DFT results

formula	symmetry	method	formation energy from the elements [eV atom⁻¹]
Sc2As	P4/nmm	DFT-r2SCAN	-1.10
Y5Ge4	No. 146	DFT-r2SCAN	-0.91
ilmenite-type manganese metagermanate	-	DFT-HSE06	-1.84
SrIrTlH6	No. 216	DFT-r2SCAN	-0.41
CaPb2MgO6	No. 146	DFT-r2SCAN	-1.84
BaLaNi4In4	No. 10	DFT-PBEsol	-0.34
Ti2GaAl4Ge	No. 12	DFT-r2SCAN	-0.43
Cd4AlCrO(BF4)4F11	No. 1	r2SCAN+rVV10	-2.83
ZrCuGe2	No. 129	DFT-r2SCAN	-0.51
Mg2ZnO3	Fddd	r2SCAN+rVV10	-2.55
Hf3Rh2Pb2	I4/mmm	DFT-r2SCAN	-0.45
Cs9Sc20S32	P-3m1	r2SCAN+rVV10	-2.07
La2InAlO6	No. 14	r2SCANh	-3.20
GaGe2Si15Te2	No. 36	r2SCAN+D4	-0.02
Ga4Sb3As	No. 121	r2SCAN+rVV10	-0.25
Cu2SiTe3	I-4m2	DFT-r2SCAN	0.00
RbGaH3	No. 14	r2SCANh	-0.28
Fe8Co16BeSn7	No. 225	DFT-r2SCAN	-0.06
AgCu2AsS4	No. 82	DFT-HSE06	-0.23
Sc3Hf2B4N3	No. 186	DFT-PBEsol	-1.54
IST	No. 164	DFT-r2SCAN	-0.30
Ba12HgPt5O18	No. 2	DFT-HSE06	-2.01
ScGaO3	No. 148	HSE06+D3	-2.88
Ti8CN4	No. 115	DFT-r2SCAN	-1.44
YHfB3Sb	No. 187	DFT-r2SCAN	-0.74
Ac6GeTe5	No. 164	rev-vdW-DF2	-1.43
CoNi9	No. 63	DFT-r2SCAN	0.03
Pd2Cu9Zn5Sb2	No. 99	DFT-r2SCAN	-0.15
K2HgTe	No. 225	r2SCAN+rVV10	-0.91
Se5S	No. 5	r2SCAN+rVV10	0.01
NaGeO(OH)3	No. 148	r2SCAN+rVV10	-1.51
KAg2SbS4	I222	r2SCAN+rVV10	-0.48